Simulation summary

interstitial oxygen close to the interface of a-SiO2 on 1L MoS2, interface 2, 7.8 Å into a-SiO2, charge 0: bonded to 1 O + 1 Si, charge -2: bonded to 2 Si by HSE06+D3(BJ) (remark: one site in one model) → net spin moment (charge state -1) 1 μB, length of the O atom's shortest bond, to Si (charge state -1) 1.732 Å, intrinsic atomic orbital (IAO) charge of the O atom (charge state -1) -0.58 e, largest Hirshfeld spin of one atom, on O (charge state -1) 0.58 μB
Al on Zn's site with added H near the interface of amorphous Al2O3 on ZnO(11-20), 2.3 Å into the ZnO from interface 1 by HSE (remark: one site in one model) → net spin moment (charge state +2) 0.00 μB
N-on-Si substitutional center near the interface of SiO2 with the polar basal planes of 4H-SiC, C-coordinated site (CN = 4) in 4H-SiC, d = 0.6 Å from interface 2, (000-1) C face in contact with SiO2 by HSE (remark: one site in one model; its depth differs with its charge) → net spin moment (charge state +2) 1 μB, length of the N atom's shortest bond, to C (charge state +2) 1.317 Å, intrinsic atomic orbital (IAO) charge of the N atom (charge state +2) -0.24 e, largest Hirshfeld spin of one atom, on N (charge state +2) 0.49 μB
(V_O + H) near the interface of amorphous SiO2 with overlying monoclinic HfO2(001), d = 2.5 Å from interface 1 into m-HfO2 by HSE (remark: one site in one model; the passivant doesn't stay bonded at the defect; its depth differs with its charge) → net spin moment (charge state +2) 1 μB, length of the H atom's shortest bond, to O (charge state +2) 0.965 Å, intrinsic atomic orbital (IAO) charge of the H atom (charge state +2) 0.41 e, largest Hirshfeld spin of one atom, on Hf (charge state +2) 0.31 μB
Ge dangling bond backed by Si_2Ge, with added O, in the interface region of SiO2 on a strain-relaxed Si0.5Ge0.5(001) substrate, distance from interface 1 into the Si0.5Ge0.5: 0.9 Å by HSE (remark: one site in one model; the passivant also bonds to other atoms; its rebonding leaves an atom further out short of a bond) → net spin moment (charge state 0) 1 μB, length of the O atom's shortest bond, to Si (charge state 0) 1.626 Å, intrinsic atomic orbital (IAO) charge of the O atom (charge state 0) -0.85 e, largest Hirshfeld spin of one atom, on Ge (charge state 0) 0.54 μB
Ga vacancy point defect near the junction of InP(001) and In0.5Ga0.5As lattice-coherent with it in the plane, 2.3 Å from interface 1 on the In0.5Ga0.5As side, site with 4 As neighbors by HSE (remark: one site in one model; the defect moves or rebonds away from this site) → net spin moment (charge state +3) 0.00 μB, shortest distance across the vacancy, As-As (charge state +3) 2.46 Å
isolated Ga atom dissolved in a-SiOₓ of composition x = 1.75, defect charge +1, ensemble average over cells by r²SCAN (remark: the glass is a bond-switching model) → net spin moment (at the start of migration) 0.0 μB, distance from Ga to its nearest atom (at the start of migration) 2.46 Å, strain energy of the glass (at the start of migration) 0.34 eV
interstitial H in the GeO2/Ge(111) interface region, 2.9 Å on the Ge side of interface 1, coordinated by 1 Ge at charge +1 and by 1 Ge at charge -1 by HSE (remark: one site in one model; its depth differs with its charge) → net spin moment (charge state +1) 0.00 μB, length of the H atom's shortest bond, to Ge (charge state +1) 1.565 Å, intrinsic atomic orbital (IAO) charge of the H atom (charge state +1) -0.10 e